First-principles data

free-standing (0001) film of hexagonal La2O3, space group P-3m1, 6 cation layers thick, indices on the 3.9×3.9×6.1 Å cell, (2×2) cell, no passivation, 1 substitutional Y on La per 53 Å² supercell, dopants at mid-slab by LDA on r2SCAN+rVV10 geometries (remark: not checked against measurements) => solution energy (taking up bixbyite Y2O3 and giving off hexagonal La2O3) 0.365 eV per Y, size of the change in the vacuum-level discontinuity caused by doping 0.12 eV
a free-standing (001) film of 6 cation layers cut from polar orthorhombic (Pca21) Hf0.5Zr0.5O2, polar axis c, Hf and Zr in alternate planes, 1×2 cell, with 2 × (OH⁻ added on the positive face and H⁺ added on the negative face), doped with 1 Y for Hf and 1 interstitial H per 53 Å² cell, dopants in the middle layers by LDA on r2SCAN+rVV10 geometries (remark: not checked against measurements) => Y substitution energy, bixbyite Y2O3 and H2O in, monoclinic HfO2 out -0.415 eV per Y
unsupported (010) nanosheet comprising 6 cationic layers of orthorhombic Pca21-HfO2, polar axis c, 2×1 cell, bare, doped with 2 Y for Hf and 1 O vacancy per 53 Å² cell, dopants in the second cation layer at the face with the higher vacuum level before doping by LDA on r2SCAN+rVV10 geometries (remark: not checked against measurements) => dopant formation energy with bixbyite Y2O3 as source and monoclinic HfO2 as sink -0.191 eV per Y, doping-induced change in the work function difference between faces (initially higher vacuum-level face minus initially lower) -0.44 eV